Calculated properties

Task: estimate the HSE06 on r2SCAN geometries result for an O atom (bonded to 1 In, 1 Ga and 1 Zn; 3.87 Å from the defect) at interstitial H (charge -1; as H on metal; nearest metals Zn at 1.6 Å, Ga at 2.2 Å, Ga at 2.6 Å, Ga at 3.0 Å and Zn at 3.1 Å) in amorphous multicomponent oxide with In, Ga and Zn cations in a mole ratio of 1:1:4 (remark: such values missed their lab check; a learned potential made the glass; usually not the lowest form at this charge; includes a lasting rearrangement of the glass).
Answer: ¹⁷O quadrupolar coupling constant C_Q 4.71 MHz

Task: estimate the PBEsol ΔSCF on r2SCAN geometries result for Si on C's site next to Si on C's site in 4H-SiC (P63mc) (4H polytype, charge +2, on the C site with 4 Si at 1.88 to 1.90 Å, atom: Si with 5 Si at 2.18 to 2.55 Å, part of the defect) (remark: such values missed their lab check; the frozen core may make Si's shifts 10 to 20% too large).
Answer: Si 2p binding energy minus its site-averaged value in the defect-free lattice -0.84 eV

Task: estimate the r2SCAN result for Sn on Si's site next to interstitial C in diamond cubic Si (Fd-3m) (charge -1, Cs symmetry, local vibrational mode: the 2nd highest of 4 found about its light atoms) (remark: the defect has a further local mode, which wasn't calculated).
Answer: proportion of the vibrational mode's kinetic energy localised on the carbon of the defect 0.74, kinetic energy fraction of the mode localized on a Si neighbor at 1.76 Å from the defect C 0.18, kinetic energy fraction of the mode localized on a Si neighbor at 1.79 Å from the defect C 0.07 and angle between ⟨100⟩ and the displacement of the defect C atom 20 deg

Q: What does PBEsol give for a lone W adatom at a step of Pd(100) whose edge runs along a close-packed row (remark: the same calculation in r2SCAN+rVV10 missed its lab check on metal adatoms; one such structure, met by chance)?
A: The E<sub>ads</sub> relative to the isolated atom, incorporated or surface-restructured configuration is -9.531 eV.

Task: estimate the r2SCAN result for GaSb (F-43m) (in shear on (111) along [-1-12], other stresses relaxed).
Answer: small-strain shear modulus 28.6 GPa

Task: estimate the DD-RSH-CAM result for a P-on-F substitution (P<sub>F</sub>) in CaF<sub>2</sub> (Fm-3m).
Answer: no-phonon line energy for hole trapping by the defect in charge state +1 7.77 eV, relaxation energy for hole capture in charge state +1 3.26 eV, mean phonon energy E<sub>ph</sub> for capture of a hole by the +1 charge state 34 meV, Huang–Rhys factor S (lower bound, hole capture, q = +1) 95.7, classical NMP hole-capture barrier (initial charge state +1) 1.57 eV and peak emission energy E<sub>em</sub> for hole capture at charge +1 (if radiative) 4.52 eV

Task: estimate the HSE06 ΔSCF on r2SCAN+rVV10 geometries result for a Ga atom (in C2H6GaO; bonded to O and C, and to 2 O of the surface) of the adsorbed product of the step O-GaMe2* + N2O → O-GaMe(OMe)* + N2 (earlier: GaMe3 binds at O-H and loses Me as CH4) on hydroxylated β-Ga2O3(010), with 5.8 terminal OH and 5.8 bridging OH per nm² (coverage 0.73 per nm²) (remark: its lab check passed, but had no case like this; the product may have lower forms).
Answer: Ga 2p3/2 binding energy shift relative to the substrate peak 0.50 eV

Task: estimate the transition-state theory on RPBE with r2SCAN+rVV10's prefactor result for a single W adatom on Cu(100) with Mg in a quarter of its top layer (remark: not checked against measurements; the adatom is metastable, as it's lower once it enters or rearranges the surface; functionals disagree on its spin; the added element's arrangement is assumed).
Answer: per-path rate constant for hopping in the lowest-barrier direction at 25 °C 7.3 s⁻¹, per-path rate constant for hopping in the lowest-barrier direction at 100 °C 1600 s⁻¹, per-path rate constant for hopping in the lowest-barrier direction at 250 °C 720000 s⁻¹ and per-path rate constant for hopping in the lowest-barrier direction at 400 °C 2.2e+07 s⁻¹

Q: What does r2SCAN on r2SCAN+rVV10 geometries give for a C atom (bonded to 3 H and C) of intact adsorbed EtOH on am-HfO<sub>2</sub> with a surface F concentration of 6.7 at./nm² (coverage 0.84 per nm²) (remark: one small patch, and a learned potential made the glass; the surface is metastable, as it has a lower form; a bond of the surface opens)?
A: The ground-state Bader charge of C is 0.00 e, the Bader charge on core-ionised C, counting the hole's positive charge is -1.09 e and the extra electrons in the adsorbate's Bader volumes with the core hole relative to the ground state (overestimate of charge transfer) is 0.08.

Task: estimate the r2SCAN result for diffusion of the interstitial B along the Σ3 (112)[1-10] symmetric tilt grain boundary in CsCl-type RhAl (remark: not checked against measurements).
Answer: E<sub>m</sub> along [1-10] 1.39 eV, E<sub>m</sub> along [11-1] 1.68 eV, excess migration barrier over bulk for the easiest direction 0.75 eV and migration barrier in the easiest direction minus the bulk's, plus the segregation energy -1.47 eV

Q: What does HSE06 ΔSCF on r2SCAN+rVV10 geometries give for a C atom (in C5HCuF6O2; bonded to H and 2 C) of the adsorbed product of the step O-H* + Cu(hfac)2 → O-Cu(hfac)* + Hhfac on OH-terminated α-cristobalite SiO<sub>2</sub>(101) bearing 4.9 single Si–OH groups per square nanometer (coverage 0.61 per nm²) (remark: not checked against measurements; the product may have lower forms)?
A: The XPS chemical shift of C 1s vs. C bonded to 4 H in CH<sub>4</sub>(g) is 0.42 eV.

Q: What does r2SCAN give for an O atom (bonded to 1 In and 3 Ga at 1.88 to 2.30 Å) in amorphous multicomponent oxide with In, Ga and Zn cations in a mole ratio of 2:3:1 (defect-free, quenched sample 5) (remark: such values missed their lab check; a learned potential made the glass)?
A: The ¹⁷O quadrupolar coupling constant C_Q is -2.15 MHz and the asymmetry η<sub>Q</sub> of the quadrupole coupling tensor is 0.35.

Q: What does r2SCAN+rVV10//rev-vdW-DF2 give for the reaction HfCp2(NH)* + H* → HfCp(NH)* + CpH* on Hf/N-terminated HfN(100) (remark: this method puts whole depositions too far uphill; an adsorbate's ring lies on the surface, and has nearly left its metal)?
A: The energy of reaction with all species adsorbed separately is 0.37 eV.

Task: estimate the HSE06 result for a Pd-on-Ga substitution (Pd<sub>Ga</sub>) in GaAs (charge 0, spin 3/2, about Td symmetry, nucleus: Ga with 4 As at 2.45 Å, 8.01 Å from the atom with the most spin, mean of 12 alike) (remark: the ground state is unsure; the isotropic part lacks core polarization).
Answer: principal value of A(⁶⁹Ga) closest to zero 3.91 MHz, intermediate-magnitude principal value of the ⁶⁹Ga hyperfine tensor 3.94 MHz and largest-magnitude principal value of the ⁶⁹Ga hyperfine tensor 5.87 MHz

Task: estimate the all-electron r2SCAN ΔSCF on r2SCAN+rVV10 geometries result for a C atom (bonded to 3 H and N; one of 2 alike) of gaseous 1,1-dimethylhydrazine (Me2NNH2) (isolated molecule).
Answer: XPS chemical shift of C 1s vs. C bonded to 4 H in CH<sub>4</sub>(g) 0.41 eV

Task: estimate the harmonic transition-state theory on r2SCAN+rVV10//rev-vdW-DF2 result for the reaction Al(iPr-amd)I* → AlI* + iPr-amd* on Al/Cu-terminated θ-CuAl2(101) (iPr-amd: N,N'-diisopropylacetamidinate) (remark: the same calculation in rev-vdW-DF2 missed its lab check on barriers).
Answer: log₁₀ of the forward rate constant k<sub>f</sub> (s⁻¹) at 200 °C -2.5, log₁₀ of the forward rate constant k<sub>f</sub> (s⁻¹) at 300 °C 0.1, log₁₀ of the forward rate constant k<sub>f</sub> (s⁻¹) at 400 °C 1.9 and 300 °C reverse rate constant per site at unit coverages, log10(k/s⁻¹) 3.3

Q: What does r2SCAN+rVV10 give for Fe-doped wurtzite AlN with Fe on 8.33% of cation sites (stress-free, one quasi-random Al44Fe4N48 cell) (remark: this method missed its lab check)?
A: The high-frequency dielectric constant perpendicular to the c axis is 4.56 and the electronic contribution-only relative permittivity ε<sub>∞</sub>,33, 3 ∥ c is 4.79.

Q: What does HSE06 give for a missing oxygen atom near the interface of o-HfO<sub>2</sub>(100) on a-Al<sub>2</sub>O<sub>3</sub> (5.8 Å into the orthorhombic HfO2 from interface 2, at a site bonded to 3 Hf) (remark: one site in one model)?
A: The net spin moment of the cell at charge -1 is 1 Bohr magnetons, the shortest distance between Hf atoms on opposite sides of the vacancy, charge state -1 is 3.38 Å and the max. Hirshfeld spin per atom (Hf, q = -1) is 0.28 Bohr magnetons.

Task: estimate the RPBE//rev-vdW-DF2 result for atomic Br adsorbed on Al-terminated Al3Ti(110) precovered with 8.6 Br per nm² (1.4 nm² cell) (remark: the same calculation in rev-vdW-DF2 missed its lab check on clean surfaces; the surface itself rearranges; the layer rearranges into a lower form than its reference; an adsorbed state may be short-lived; the layer has a lower arrangement that the search missed; may include a further rebuilding of the surface).
Answer: adsorption energy ΔE<sub>ads</sub> (exothermic negative) -0.88 eV and change in adsorbate binding energy from the clean surface (positive = weakened, negative = strengthened) 1.96 eV

Q: What does HSE06 give for Ca on Y's site next to a vacancy of O in cubic Y2O3 (Ia-3) (charge 0, spin 1/2, on the Y site with 6 O at a mean 2.28 Å, about C1 symmetry, nucleus: Y with 5 O at 2.17 to 2.31 Å, 3.71 Å from the atom with the most spin)?
A: The N↑ − N↓ in the atom's Voronoi cell is 0.131 electrons, the integrated s spin density inside the atomic PAW sphere is 0.005 electrons, the atomic p spin population ρ<sub>p</sub> (PAW sphere) is 0.027 electrons, the d-orbital spin population in the atom's PAW sphere is 0.031 electrons and the f component of the site's PAW-sphere spin magnetisation is 0.004 electrons.

Q: What does r2SCAN give for Sb substituted at the W position in non-crystalline Ta<sub>40</sub>W<sub>35</sub>Si<sub>25</sub> (mean over sites) (remark: not checked against measurements; a learned potential made the glass; some hops end in hardly any well; only 1 site gave a value; sites were chosen for an easy hop of the host's atom)?
A: The E<sub>m</sub> (hop into adjacent W vacancy) is 0.88 eV and the excess activation energy of vacancy-mediated hopping over W's own (hop barrier difference less vacancy binding) is -2.20 eV.

Q: What does ωB97M-V/SMD//B3LYP-D4 with 12 explicit outer waters and a learned potential's vibrations give for the aqueous conversion of [Zr(C4H4O4)(OH)2(H2O)2] (octahedral, singlet, ligand bound by 2 carboxyl O) to [Zr(C4H5O4)(OH)3(H2O)2] (octahedral, singlet, ligand bound by 1 carboxyl O, protonated at carboxyl O) (balanced by liquid water; ligand, in any protonation state: succinate) (remark: not checked against measurements; unsure by about 10 kJ/mol)?
A: The standard free energy change ΔG° at 25 °C is 15.0 kJ/mol.

Q: What does r2SCAN+rVV10 give for an interstitial Cr atom (Cr<sub>i</sub>) in clausthalite (PbSe)?
A: The chromium Bader net charge at a total defect charge of +2 is 1.00 e and the chromium Bader net charge at a total defect charge of +1 is 0.85 e.

Q: What does binary-encounter-Bethe (BEB) theory on G0W0 levels//ωB97X-D3(BJ) give for gaseous C2H5I (name: iodoethane) (remark: this method missed its lab check)?
A: The peak electron-impact TICS is 11.6 Å².